At the r2SCAN meta-GGA level, FePdPtCr2Te4 (P3m1) shows a shear modulus of 12 GPa and a Young's modulus of 32 GPa.
According to r2SCAN meta-GGA, Ti2Co12P7 (P-6) has a shear modulus of 112 GPa and a Young's modulus of 290 GPa.
At the r²SCAN+U level, triclinic Fe11V8O30 (#2) shows a shear modulus of 81 GPa and a Young's modulus of 210 GPa.
At the r²SCAN+rVV10 level, triclinic CaBi(PO4)Cl2 (#2) shows a shear modulus of 25 GPa and a Young's modulus of 65 GPa.